At the PBE+D3(BJ) level, a thin (111)-oriented layer of InAg3 (≈10-Å-thick layer) shows an electronic density of states near the Fermi level (within about 0.2 eV) of 0.418 states/eV per atom.
At the DFT-r2SCAN level, Ga3AlSb4 in Cm shows a Debye temperature from elastic wave velocities of 275.4 K.
According to HSE06@PBE, a two-dimensional crystal of rhombohedral ordered In0.5Ga0.5S in R3m, rhombohedral (3-layer slab) has a theoretical E_g of 1.91 eV.
At the AM05 level, C substituting for N (site 1 of 3) in HfZrTiN3 in Imm2 (6.67% C) shows an electronic density of states near the Fermi level (within about 0.4 eV) of 0.367 states/eV per atom.
Experiment gives Cu (Fm-3m) a work function of 4.5 eV (approximate value). At the PBE+D3 level, a (0001)-oriented hcp Cu surface (8.3-Å-thick slab) shows an E_vac − E_F of 4.43 eV.
According to r2SCAN+D3(BJ)-ATM, the (110) surface of ThSiO4 in I41/amd (10.1 Å film) has a valence band maximum below the vacuum level of 7.27 eV.
According to DFT-PBEsol, a (10-10)-oriented wurtzite MgTe surface in P63mc, hexagonal (11.9-Å-thick slab) has a valence band maximum below the vacuum level of 5.88 eV.
According to DFT-r2SCAN, rock salt SnAs in Fm-3m, cubic (remark: doubtful) has an electronic density of states near the Fermi level (within about 0.4 eV) of 0.336 states/eV per atom.
According to DFT (LDA), the (100) surface of TaNiAl2 in I-4m2 (3.8 Å film) (remark: doubtful: it includes the strain energy of another functional's geometry) has a surface energy σ of 2.12 J/m^2.
At the SevenNet-0 (machine-learned potential) level, the (0001) surface of SnO2 in P3121 (8.5 Å film) shows a surface energy σ of 0.43 J/m^2.
At the DFT-PBEsol level, rhombohedral BiNaSSe in R3m, rhombohedral (remark: doubtful) shows a hole effective mass (harmonic mean over directions) of 0.733 m0.
According to DFT-PBEsol, orthorhombic Co2FeMnB2 in Fmm2, orthorhombic has a magnetization M of 0.78 Bohr magnetons per atom.
At the DFT-PBE level, the Lu_Sr defect in fluorite-type SrCl2 in Fm-3m, cubic (site fraction 1/16) (remark: doubtful) shows a total spin moment m_s of the cell of 0.986 μB.
According to DFT-PBEsol, the (100) surface of AgInBi in Imm2 (4.8 Å film) has an E_vac − E_F of 3.98 eV.
According to DFT-PBEsol, a (11-20)-oriented hexagonal La2O3 surface (9.8-Å-thick slab) has an average nearest-neighbour interatomic distance of 2.321 Å, a separation of the film's two opposite outermost atomic planes of 7.931 Å and a shortest interatomic distance d_min of 2.227 Å.
According to PBE+D3(BJ), a two-dimensional crystal of monoclinic ordered InSe0.75S0.25 in Cm, monoclinic (2-layer slab) (remark: doubtful) has a valence band maximum below the vacuum level of 5.67 eV.
At the r2SCAN+D4 level, monoclinic ordered Ga0.75Al0.25N in C2/m, monoclinic shows a heat of formation of -0.57 eV/atom.
At the DFT-PBEsol level, Hg2AlIn3Te8 in C2 shows a mean atomic volume of 33.7 Å³/atom.
Experimentally, CaO (Fm-3m) has a mean surface energy of 1.37 J/m² (powder, 296 K, surface enthalpy from heat of solution, heat of dissolution). According to DFT-PBE, a (110)-oriented CaO surface (6.8-Å-thick slab) has a surface energy σ of 1.40 J/m^2.
At the DFT-PBEsol level, a (100)-oriented monoclinic ordered Sc0.8Al0.2N surface in C2/m, monoclinic (18.2-Å-thick slab) shows an E_vac − E_F of 3.18 eV.
Measurements on MgO (Fm-3m) find an electron affinity of 1.2 eV. According to DFT-r2SCAN, a (001)-oriented MgO surface (8.3-Å-thick slab) has a CBM depth below vacuum of 1.20 eV.
According to rev-vdW-DF2, the I_Se defect in trigonal ordered Zr0.5Ti0.5S1.5Se0.5 in P3m1, trigonal (site fraction 1/4) has a theoretical highest occupied to lowest unoccupied eigenvalue gap of 0.000 eV.
At the LAK level, TiZrGe2Si2 in F222 shows an electronic density of states near the Fermi level (within about 0.4 eV) of 0.326 states/eV per atom.
At the SevenNet-l3i5+D3(BJ) (machine-learned potential) level, the As_Se defect in hexagonal ordered W0.5Mo0.5SSe in P-6m2, hexagonal (site fraction 1/8) shows a substitutional energy of 0.86 eV.